First-principles data

amorphous O-In (40 at.% In, balance O), Ta<sub>In</sub> defect, site-averaged, E<sub>F</sub> at the VBM, referenced to bcc Ta and tetragonal In
functional: r2SCAN
remark: the same calculation in HSE06 failed its lab check; a learned potential made the glass
defect formation energy E<sub>f</sub> in the +2 charge state: -7.65 eV

amorphous InGaZnO4, Ag on In's site, mean over sites, Fermi level at the valence band's top, against fcc Ag and tetragonal In
functional: r2SCAN
remark: the same calculation in HSE06 failed its lab check; a learned potential made the glass
defect formation energy E<sub>f</sub> in the +1 charge state: 4.76 eV
defect formation energy E<sub>f</sub> in the 0 charge state: 4.73 eV
defect formation energy E<sub>f</sub> in the -1 charge state: 5.59 eV
defect formation energy E<sub>f</sub> in the -2 charge state: 6.94 eV